Q: What does HSE06 give for a (101̄0) slab of C14 TiCr₂ (P6₃/mmc) (t_film = 12.5 Å)?
A: The density of states within about 0.2 eV of the Fermi level is 0.582 states/eV per atom.

Task: estimate the mBEEF result for a (110) film of Y3Zn2Ga (about 8 Å thick, with In for the outermost Ga).
Answer: density of states within about 0.2 eV of the Fermi level 0.760 states/eV per atom

Task: estimate the BEEF-vdW result for a neutral Al vacancy in ordered W₂.₅Mo₀.₅Al (P4̄m2) (32-atom cell, μi = μi(pure element)) (remark: doubtful: it includes the strain energy of another functional's geometry).
Answer: formation energy 3.6 eV

Q: What does HSE06 give for a (112̄0) slab of titanium molybdenum carbide (TiMoC) (R3m) (t_film = 4.5 Å) (remark: doubtful: it includes the strain energy of another functional's geometry)?
A: The surface energy is 3.3 J/m².

Task: estimate the PBEsol result for a neutral Ta vacancy in Sr3Ta2O7 (I4/mmm) (24-atom cell).
Answer: density of states within about 0.4 eV of the Fermi level 0.398 states/eV per atom

Task: estimate the LDA result for a (0 1 0) slab of silver gallium sulfide (Ag₂GaS₃) (Cc) (t_film = 17.9 Å).
Answer: computed band gap 0.0 eV

Task: estimate the rev-vdW-DF2 result for N substituting for O (site 5 of 6) in Cd3InGaO6 (R3m) (16.7% N).
Answer: net spin moment of the cell 1 μB

Task: estimate the vdW-DF2 result for a (0 0 1) slab of intermetallic Y₃Pt (Pnma) (t_film = 16.1 Å).
Answer: work function 3.7 eV

Q: What does HSE12s give for Ti-site Pb in L12 TiAl₃ (12.5% Pb doping)?
A: The density of states within about 0.4 eV of the Fermi level is 0.446 states/eV per atom.

Task: estimate the HSE06 result for Ag₂V₃S₆Te (P6̄2m) (remark: doubtful: it includes the strain energy of another functional's geometry).
Answer: formation energy -0.8 eV per atom

Task: estimate the LDA result for B2 TiRu (Pm-3m).
Answer: density of states within about 0.2 eV of the Fermi level 0.269 states/eV per atom and mean Fermi velocity 6.685 10⁵ m/s

Q: What does HSE06 give for Hf3GaN2 (P63/mmc)?
A: The density of states within about 0.4 eV of the Fermi level is 0.286 states/eV per atom.